r2SCAN+D3(BJ)-ATM run on RuAgCuO4 in Imma, neutral Ag vacancy, 28-atom cell, chemical potentials of the pure elements (remark: doubtful: it includes the strain energy of another functional's geometry) finished: defect formation energy = 1.22 eV
optPBE-vdW run on RhBi4 in C2/m finished: electronic density of states near the Fermi level (within about 0.4 eV) = 0.554 states/eV per atom
DFT (r2SCAN) run on Ta2Co3Au2 in R-3m, neutral Au vacancy, 28 atoms/cell (remark: doubtful) finished: mean radial shift ⟨Δr⟩ of the defect's first neighbours (negative if inward) = -0.068 angstrom, largest displacement magnitude among host-lattice atoms = 0.155 angstrom
DD-RSH-CAM run on AgGaSeSO8 in Cm finished: calculated energy band gap = 6.15 eV
BEEF-vdW run on VSnSe4 in P2/m finished: magnetic moment = 0.15 Bohr magnetons per atom
DFT (r2SCAN) run on In4N3P in P3m1, Ga at the In position (site 2 of 4), 1 out of 16 finished: substitution energy = -0.08 eV
DFT (PBEsol) run on MoPt5, (010) film, about 12 Å thick, with Au for the outermost Pt finished: mean NN distance = 2.713 angstrom, geometric thickness (center to center of the outermost atoms) = 9.971 angstrom, minimum distance d_min from a substitution site to any atom in the rest of the slab = 2.828 angstrom
GAM run on CoPtNiCuAl4 in I4mm finished: magnetic moment = 0.13 Bohr magnetons per atom
hybrid DFT (HSE06) run on MgCd2STe2 (010) in Imm2, film thickness 6.6 Å finished: surface formation energy = 0.28 J/m^2
hybrid DFT (HSE06) run on PtSnNb2S8, neutral S vacancy (site 1 of 8) in a sheet, 36 atoms/cell finished: electronic density of states near the Fermi level (within about 0.4 eV) = 0.166 states/eV per atom
DFT-LDA run on Sc2ZrCoCu2Al3 (010) in Amm2, film thickness 22.6 Å finished: WF = 3.51 eV
hybrid DFT (HSE06) run on Y6In2C (111) in Fm-3m, film thickness 5.6 Å finished: electronic density of states near the Fermi level (within about 0.2 eV) = 1.099 states/eV per atom
HISS+SOC run on CsTiO6I in P312 finished: calculated minimum direct band gap = 4.634 eV
DFT (PBEsol) run on AlVO4 in F-43m, Ge at the Al position, 25% Ge doping finished: total magnetization of the cell = 1 Bohr magnetons, max. atomic spin moment ms = 0.175 Bohr magnetons
DFT (r2SCAN) run on Y4InS3 in I4/mmm finished: volume per atom = 23.5 Å^3/atom
N12 run on LaPdAuGe2 (100) in P4/nmm, film thickness 6.6 Å finished: electronic density of states near the Fermi level (within about 0.2 eV) = 0.785 states/eV per atom
r2SCAN+rVV10 run on Ti3CoS6 in R-3, neutral Ti vacancy (site 1 of 2), 30-atom cell, chemical potentials of the pure elements (remark: doubtful: it includes the strain energy of another functional's geometry) finished: defect formation energy = 4.49 eV
AM05 run on Mg2TiSiN4 in Pmn21 (remark: doubtful: it includes the strain energy of another functional's geometry) finished: formation energy from the elements = -1.32 eV/atom
rev-vdW-DF2 run on Sc4Co2Au, thin film exposing the (0001) face, ~14 Å thick, indexed on the ordered crystal's axes finished: electronic density of states near the Fermi level (within about 0.2 eV) = 0.656 states/eV per atom
PET-MAD-S 1.6 (machine-learned potential) run on PbSn2Te3 (100) in Immm, film thickness 11.2 Å finished: surface formation energy = 0.40 J/m^2
DFT (PBEsol) run on V6MoFe in P4/mmm, neutral Mo vacancy, 32 atoms/cell finished: electronic density of states near the Fermi level (within about 0.4 eV) = 1.113 states/eV per atom
DFT (PBEsol) run on CuTi2O5 in C2/c, neutral O vacancy (2-fold site), 32 atoms/cell (remark: doubtful) finished: calculated largest eigenvalue gap in the neighborhood of the Fermi level = 0.344 eV
DFT (r2SCAN) run on FeCoGa in I4mm, (100) surface, 5.7 Å film (remark: doubtful) finished: spin polarisation in the vicinity of the Fermi level = -39.60 %
optB88-vdW run on TaCuAl6 in P4/mmm finished: electronic density of states near the Fermi level (within about 0.4 eV) = 0.498 states/eV per atom
hybrid DFT (HSE06) run on hexagonal PdTe (11-20), film thickness 10.4 Å (remark: doubtful: it includes the strain energy of another functional's geometry) finished: surface formation energy = 0.48 J/m^2
DFT (PBEsol) run on bixbyite La2O3, Eu at the La position (site 1 of 2), 1 out of 16 finished: substitution energy = 1.30 eV
SCAN+rVV10 run on Na2MgH4Se2O10 in P-1, Pb at the Na position, 1 out of 4 finished: total magnetization of the cell = 1 Bohr magnetons, max. atomic spin moment ms = 0.390 Bohr magnetons
DFT (r2SCAN) run on Co5Pt6Ni (001) in Immm, film thickness 16.9 Å (remark: doubtful: it includes the strain energy of another functional's geometry) finished: surface formation energy = 2.09 J/m^2
BEEF-vdW run on ScNi4Au in F-43m, neutral Sc vacancy, 24 atoms/cell finished: electronic density of states near the Fermi level (within about 0.4 eV) = 1.239 states/eV per atom
PET-OMat-S+D3(BJ) (machine-learned potential) run on Ca4IrO6 in R-3c, Y at the Ca position (8-fold site), 1 out of 16 finished: substitution energy = -1.93 eV
DFT (r2SCAN) run on Ba3Ti2MnO9 in P-3m1 finished: max. atomic spin moment ms = 2.621 Bohr magnetons
r2SCAN+rVV10 run on Ga5Al3N4P4 in Pm, neutral N vacancy (site 2 of 4), 32 atoms/cell finished: calculated E_gap (HOMO-LUMO) = 0.000 eV